Computed values

neutral complex [WO(C3H2O4)(OH)(H2O)2] in water, distorted octahedral, doublet, ligand bound by 2 carboxyl O; ligand, in any protonation state: malonate / B3LYP-D4/C-PCM with no outer waters / smallest bond length r(W–O) to a ligand carboxyl group: 2.005 Å / longest W–O coordination bond length to a carboxyl donor atom: 2.051 Å / bond length R(W–O_oxo): 1.712 Å / length of the W–O(H) bond: 1.949 Å / minimum W–O(H2O) bond distance: 2.142 Å / longest W–O(aqua) distance: 2.342 Å